DFT results

When Ta<sub>5</sub>VFeIr (Pmm2, #25) is calculated with PET-OMat-S (machine-learned potential), the average volume per atom is 16 Å3/atom.
We ran PBEsol on Ti<sub>4</sub>VPd<sub>3</sub> (P4/mmm, #123) and found that its elastic tensor component C<sub>33</sub> is 193.3 GPa, its elastic tensor component C<sub>44</sub> is 86.74 GPa, its Poisson's ratio ν<sub>H</sub> in the Hill approximation is 0.374, its v<sub>L</sub> (polycrystal) is 5.418 km/s, its S-wave velocity of the polycrystalline material is 2.433 km/s and its elastic Debye temperature θ<sub>D</sub> is 331.5 K.
We ran PET-OMAD-S (machine-learned potential) on an Ag dopant on an Au site (AgAu) (site 4 of 4) in CaAu<sub>4</sub>Al<sub>8</sub>Si (P4mm, #99) (1-in-8 replacement) and found that its ΔE<sub>sub</sub> is 1.1 eV.
We ran HISS on a Pb dopant on an In site (PbIn) (site 5 of 7) in In<sub>7</sub>P<sub>6</sub>Sb (Cm, #8) (1-in-21 replacement) and found that its calculated largest eigenvalue gap in the neighborhood of the Fermi level is 0.291 eV and its calculated energy gap between occupied and unoccupied states is 0.000 eV.
When the (001) facet of rock-salt CeO (14.8 Å thin film) is calculated with r2SCAN, the E<sub>surf</sub> is 1.2 J/m^2.
We ran HISS on the (101) facet of NbCrN (P4/nmm, #129) (8.3 Å thin film) (remark: doubtful: it includes the strain energy of another functional's geometry) and found that its E<sub>surf</sub> is 4.0 J/m^2.
We ran r2SCAN+rVV10 on a neutral Sr-site vacancy (VSr) (site 2 of 2) in Sr<sub>3</sub>Al<sub>2</sub>MoO<sub>9</sub> (P-3m1, #164) (cell size N<sub>atoms</sub> = 45) and found that its total spin moment per cell is 2 μ_B and its highest spin magnetic moment among all atomic sites is 0.326 μ_B.
We ran r2SCAN on Fe<sub>2</sub>Co<sub>3</sub>Ge (P-3m1, #164) and found that its cell parameter a is 4.025 Å, its lattice parameter c is 9.889 Å, its ρ is 8.643 g cm⁻³, its mean nearest-neighbor separation is 2.453 Å and its shortest interatomic contact is 2.439 Å.
We ran HISS on the (10-10) facet of Sc<sub>2</sub>HfZn<sub>6</sub> (P6/mmm, #191) (19.3 Å thin film) and found that its calculated energy band gap is 0.0 eV.
When a neutral Zr antisite on the Si site (ZrSi) (site 2 of 3) in Zr<sub>2</sub>PtNi<sub>3</sub>Si<sub>4</sub> (P-4m2, #115) (40-atom host supercell, chemical potentials taken from the elemental phases) is calculated with r2SCAN+rVV10 (remark: doubtful: it includes the strain energy of another functional's geometry), the formation energy E<sub>f</sub> is 2.1 eV.
When BiAsS3 (Pnma) is calculated with r2SCAN (remark: doubtful: it includes the strain energy of another functional's geometry), the ΔH<sub>f</sub> is -0.3 eV atom⁻¹.
When the (100) surface of RhPt2Cu8 (C2/m) (12.7 Å film) is calculated with PBEsol, the E<sub>surf</sub> is 2.3 J/m^2.
We ran PBEsol on V<sub>3</sub>W<sub>2</sub>Al (P4/mmm, #123) and found that its elastic tensor component C<sub>33</sub> is 320.9 GPa, its elastic tensor component C<sub>44</sub> is 75.32 GPa, its Poisson's ratio ν<sub>H</sub> in the Hill approximation is 0.316, its v<sub>L</sub> (polycrystal) is 5.545 km/s, its S-wave velocity of the polycrystalline material is 2.874 km/s and its elastic Debye temperature θ<sub>D</sub> is 395.7 K.
When ScRuNiSi<sub>2</sub> (I-4m2, #119) is calculated with SevenNet-0 (machine-learned potential), the bulk modulus K is 149 GPa.
We ran B3LYP on MgHg<sub>2</sub>Te<sub>3</sub> (P3m1, #156) and found that its calculated largest eigenvalue gap in the neighborhood of the Fermi level is 0.744 eV and its calculated energy gap between occupied and unoccupied states is 0.744 eV.
When the (10-10) facet of K<sub>4</sub>ZnSb<sub>2</sub> (R-3m, #166) (8.6 Å thin film) is calculated with r2SCAN, the valence band maximum below the vacuum level is 2.4 eV.
We ran r2SCAN on the (10-10) facet of Sc<sub>3</sub>NiGa<sub>3</sub>Ge<sub>2</sub> (P-62m, #189) (11.4 Å thin film) and found that its mean nearest-neighbor separation is 2.574 Å, its slab thickness between the outermost nuclei is 10.06 Å and its shortest interatomic contact is 2.438 Å.
When NbAu<sub>2</sub> (Cmcm, #63) is calculated with r2SCAN+SOC, the DOS near E<sub>F</sub> (about ±0.4 eV) is 0.542 states/eV per atom.
We ran BEEF-vdW on a neutral Al-site vacancy (v<sub>Al</sub>) (site 1 of 2) in V<sub>12</sub>Al<sub>3</sub>Sn (Pmmm, #47) (cell size N<sub>atoms</sub> = 32) and found that its DOS near E<sub>F</sub> (about ±0.4 eV) is 1.340 states/eV per atom.
When Y<sub>2</sub>CoNi<sub>3</sub>Si<sub>3</sub>Ge (P-4m2, #115) is calculated with r2SCAN, the net magnetic moment μ is 0.1 μB/atom.
When Mo6Ag (Fmmm) is calculated with r2SCAN, the cell parameter a is 3.158 Å, the lattice parameter b is 4.413 Å, the lattice parameter c is 31.83 Å, the ρ is 10.23 g cm⁻³, the mean nearest-neighbor separation is 2.706 Å and the shortest interatomic contact is 2.700 Å.
When MgZn7S5Se3 (P3m1) is calculated with SOGGA, the calculated largest eigenvalue gap in the neighborhood of the Fermi level is 1.442 eV and the calculated energy gap between occupied and unoccupied states is 1.442 eV.
When the (10-10) facet of ScV<sub>2</sub>B<sub>6</sub> (P6/mmm, #191) (9.1 Å thin film) is calculated with r2SCAN+D3(BJ)-ATM, the DOS near E<sub>F</sub> (about ±0.2 eV) is 0.324 states/eV per atom.
We ran HSE06 on the (11-20) facet of ordered LaTe<sub>0.75</sub>S<sub>0.25</sub> (R-3m, #166) (4.4 Å thin film) (remark: doubtful) and found that its DOS near E<sub>F</sub> (about ±0.2 eV) is 0.689 states/eV per atom.